Simulation summary

formula & symmetry & system & method & remark & result \\
\hline
Cl4 Cs2 O2 U1 & #12 & (001) in-plane biaxial strain of +1.5% & DFT (r2SCAN) & - & longest U bond length in the first coordination shell 1.780 angstrom \\
URe2 & Cmcm & +3% biaxial strain in the (001) plane & DFT (r2SCAN) & - & longest U bond length in the first coordination shell 2.634 angstrom; strain along the (001) plane normal -3.391 % \\
Pt1 U1 & #63 & (001) in-plane biaxial strain of +1.2% & DFT-PBEsol & doubtful: a label or description may not fit the structure that was computed & longest U bond length in the first coordination shell 3.007 angstrom \\